Crystal & Symmetry & Case & Method & Remark & Result \\
\hline
OH-terminated α-cristobalite SiO2(101) bearing 4.9 single Si–OH groups per square nanometer & - & N atom (in C7H14HfN3; bonded to H, N and Hf; accepting an H bond from O, donating an H bond to O) of the adsorbed product of the step O-Hf(C5H5)(NMe2)2* + N2H4 → O-Hf(C5H5)(NMe2)(NHNH2)* + HNMe2 (earlier: HfCp(NMe2)3 binds at O-H and loses NMe2 as HNMe2), adsorbed at a surface density of 0.61 × 10¹⁴ per cm² & PBEsol ΔSCF on r2SCAN+rVV10 geometries & not checked against measurements; the product may have lower forms & core-level N 1s binding-energy shift (relative to N bonded to 2 H and N in gaseous N2H4) -1.34 eV \\
Si(100)-(2×1), with one OH and one H on each dimer, and every OH on the same side of the row & - & N atom (in C3HCoNO4; bonded to H, O and Co, and to Si of the surface) of reacted Co(CO)3(NO) (turned into C3HCoNO4 (with H from the slab, on Si)), coverage 0.85 per nm² & r2SCAN ΔSCF on r2SCAN+rVV10 geometries & not checked against measurements; the surface is metastable, as it has a lower form; other products may be lower; less sure, as electrons probably drifted into a level that the hole pulls down & core-level N 1s binding-energy shift (relative to N bonded to O and Co in gaseous Co(CO)3(NO)) -3.90 eV; final-state (screening) part of the N 1s shift (relative to N bonded to O and Co in gaseous Co(CO)3(NO)) -1.47 eV \\
BN & F-43m & C on B's site next to Mg on B's site, charge 0, atom: N with 1 C at 1.43 Å, 2 B at 1.55 Å and 1 Mg at 1.84 Å, 1.4 Å from the defect & r2SCAN ΔSCF & such values missed their lab check & core-level N 1s binding-energy shift (relative to the perfect crystal) -0.06 eV; initial-state part of the N 1s shift (relative to the perfect crystal) -0.23 eV; final-state (screening) part of the N 1s shift (relative to the perfect crystal) 0.17 eV \\
clean TiN(100) & - & N atom (in C12H29N3Ta; bonded to C and Ta, and to Ti of the surface) of the adsorbed product of the step Ta(NtBu)(NEt2)3 → Ta(NtBu)(NEt2)2* + NEt2*, adsorbed at a surface density of 0.86 × 10¹⁴ per cm² & RPBE ΔSCF on r2SCAN+rVV10 geometries & not checked against measurements; the product may have lower forms; the hole is probably overscreened in this small cell & core-level N 1s binding-energy shift (relative to N bonded to C and Ta in gaseous Ta(NtBu)(NEt2)3, after adding the adsorbate-free surface's work function) -1.41 eV \\
Si3N4 on the polar planes of Al0.25Ga0.75N & - & N atom (bonded to 3 Si at 1.70 to 1.78 Å; 1.8 Å from the defect's centre; 3.7 Å into the amorphous Si3N4 from the interface at the N face (000-1) of Al0.25Ga0.75N) at a Si dangling bond (backed by three N) (charge 0; spin moment 1 μB; 5.1 Å into the amorphous Si3N4 from the interface at the N face (000-1) of Al0.25Ga0.75N) in a stack & PBEsol ΔSCF on HSE06 geometries & atoms' shifts narrowly missed their lab check; one small model of the interface; the mean of any spin-split line; includes this model's interface dipole & core-level N 1s binding-energy shift (relative to the mean line inside the Al0.25Ga0.75N without the defect) -0.02 eV \\
SiO2 on the polar planes of GaN & - & N atom (bonded to 1 Ge at 1.87 Å and 3 Ga at 1.97 to 2.02 Å; bonded to the added Ge; 1.4 Å into the GaN from the interface at the Ga face (0001) of GaN) at a Ga dangling bond (backed by three N) with Ge in place of the Ga (charge +1; spin moment 1 μB; 0.7 Å into the GaN from the interface at the Ga face (0001) of GaN) in a stack & PBEsol ΔSCF on HSE06 geometries & atoms' shifts narrowly missed their lab check; one small model of the interface; the mean of any spin-split line & core-level N 1s binding-energy shift (relative to the same atom without the defect) 0.89 eV \\
HfO2(001) (monoclinic, clean surface) & - & N atom (in C10H30N5Ta; bonded to 2 C and Ta; one of 3 alike) of reacted Ta(NMe2)5 (split into C8H24N4Ta (on Hf and O) and C2H6N (on Hf)), adsorbed at a surface density of 0.95 × 10¹⁴ per cm² & r2SCAN ΔSCF on r2SCAN+rVV10 geometries & not checked against measurements; the surface is metastable, as it has a lower form; includes a rearrangement of the slab; other products may be lower & core-level N 1s binding-energy shift (relative to N bonded to 2 C and Ta in gaseous Ta(NMe2)5, a mean over 5 such atoms) 0.49 eV; initial-state part of the N 1s shift (relative to N bonded to 2 C and Ta in gaseous Ta(NMe2)5, a mean over 5 such atoms) 1.55 eV; final-state (screening) part of the N 1s shift (relative to N bonded to 2 C and Ta in gaseous Ta(NMe2)5, a mean over 5 such atoms) -1.06 eV \\
β-Si3N4(0001) with 6.0 OH and 6.0 NH per nm² & - & N atom (in C12H33HfN4; bonded to 2 C and Hf; one of 3 alike) of reacted Hf(NEtMe)4 (turned into C12H33HfN4 (with H from the slab, on O)), coverage 0.67 per nm² & PBEsol ΔSCF on r2SCAN+rVV10 geometries & not checked against measurements; the surface is metastable, as it has a lower form; other products may be lower & core-level N 1s binding-energy shift (relative to N bonded to 2 C and Hf in gaseous Hf(NEtMe)4) 0.36 eV \\
ZrO2(-111) (monoclinic, clean surface) & - & N atom (bonded to 2 C and Sn, and to Zr of the surface; one of 2 alike) of intact adsorbed Sn(NMe2)4, adsorbed at a surface density of 0.75 × 10¹⁴ per cm² & PBEsol ΔSCF on r2SCAN+rVV10 geometries & not checked against measurements & core-level N 1s binding-energy shift (relative to N bonded to 2 C and Sn in gaseous Sn(NMe2)4) -0.39 eV \\
(0001) GaN capped with Al2O3 & - & N atom (bonded to 3 Ga at 1.84 to 1.85 Å; 2.2 Å from the defect's centre; 6.3 Å into the GaN from the interface at the N face (000-1) of GaN) at a Ga vacancy (charge -2; spin moment 1 μB; 4.2 Å into the GaN from the interface at the N face (000-1) of GaN) in a stack & HSE06 ΔSCF & atoms' shifts narrowly missed their lab check; one small model of the interface; the glass has partly ordered; the mean of any spin-split line & core-level N 1s binding-energy shift (relative to the same atom without the defect) -2.14 eV \\
pristine (001) facet of C54-type TiSi2 & - & N atom (bonded to 2 C and W) of intact adsorbed W(NtBu)2(NMe2)2, adsorbed at a surface density of 0.64 × 10¹⁴ per cm² & RPBE ΔSCF on r2SCAN+rVV10 geometries & not checked against measurements; the thin slab distorts; the surface is metastable, as it has a lower form; partly dissociated, with a bond stretched by over 18%; a bond of the surface opens & core-level N 1s binding-energy shift (relative to N bonded to 2 C and W in gaseous W(NtBu)2(NMe2)2, after adding the adsorbate-free surface's work function) -1.92 eV \\
Al0.25Ga0.75N/GaN(0001) with the Al0.25Ga0.75N coherently strained to the substrate & - & N atom (bonded to 3 Ga at 1.86 to 2.02 Å and 1 Al at 1.91 Å; 3.2 Å from the defect's centre; 1.7 Å into the Al0.25Ga0.75N from the interface at the N face (000-1) of GaN) at an N vacancy (charge +3; 1.6 Å into the Al0.25Ga0.75N from the interface at the N face (000-1) of GaN) in a stack & HSE06 ΔSCF & atoms' shifts narrowly missed their lab check; one small model of the interface; the alloy is an ordered stand-in; includes this model's interface dipole & core-level N 1s binding-energy shift (relative to the mean line inside the GaN without the defect) 1.20 eV \\
AlN & - & complex formed by Be incorporated on the Al sublattice and Si incorporated on the Al sublattice (Be_Al–Si_Al), charge 0, atom: N with 1 Si at 1.74 Å, 2 Al at 1.91 to 1.92 Å and 1 Be at 2.01 Å, 1.7 Å from the defect & HSE06 ΔSCF on r2SCAN geometries & such values missed their lab check & core-level N 1s binding-energy shift (relative to the perfect crystal) 0.18 eV \\
TiN(001)/a-HfO2/TiN(001) stack & - & N atom (bonded to 3 Hf at 2.03 to 2.15 Å and 1 Ti at 2.14 Å; 0.1 Å from the defect's centre; 2.1 Å into the amorphous HfO2 from the electrode's outer plane) at an O vacancy (2.2 Å into the amorphous HfO2 from the electrode's outer plane) in a stack & LAK ΔSCF on r2SCAN geometries & atoms' shifts narrowly missed their lab check; one small model of the interface; the stack has a lower, rebuilt form; includes a wider rearrangement of the stack; atoms move off their sites & core-level N 1s binding-energy shift (relative to the same atom without the defect) -0.17 eV \\
Si3N4-on-silicon system with (001) substrate orientation & - & N atom (bonded to 3 Si at 1.76 to 1.82 Å; 3.6 Å from the defect's centre; 0.3 Å into the amorphous Si3N4 from the interface) at an N vacancy with added H (charge 0; 0.3 Å into the amorphous Si3N4 from the interface) in a stack & PBEsol ΔSCF on HSE06 geometries & atoms' shifts narrowly missed their lab check; one small model of the interface; atoms move off their sites & core-level N 1s binding-energy shift (relative to the mean line inside the amorphous Si3N4 without the defect) 0.05 eV; initial-state part of the N 1s shift (relative to the mean line inside the amorphous Si3N4 without the defect) 0.74 eV; final-state (screening) part of the N 1s shift (relative to the mean line inside the amorphous Si3N4 without the defect) -0.69 eV \\
(0001) GaN capped with Al2SiO5 & - & N atom (bonded to 1 Si at 1.71 Å and 3 Ga at 2.00 to 2.13 Å; bonded to the added Si; 1.5 Å into the GaN from the interface at the Ga face (0001) of GaN) at a Ga dangling bond (backed by three N) with Si in place of the Ga (charge +2; 1.4 Å into the GaN from the interface at the Ga face (0001) of GaN) in a stack & PBEsol ΔSCF on HSE06 geometries & atoms' shifts narrowly missed their lab check; one small model of the interface & core-level N 1s binding-energy shift (relative to the mean line inside the GaN without the defect) 1.74 eV; initial-state part of the N 1s shift (relative to the mean line inside the GaN without the defect) 1.63 eV; final-state (screening) part of the N 1s shift (relative to the mean line inside the GaN without the defect) 0.11 eV \\